Simulation summary

trigonal Ta2V4O9 [P321] by r2SCAN+U -> atomic volume 11.1 A^3/atom